Formula & Symmetry & Method & Calculated direct band gap [eV] \\
\hline
ordered Ga$_{0.25}$Al$_{0.75}$Sb & #38 & r2SCAN0 & 1.956 \\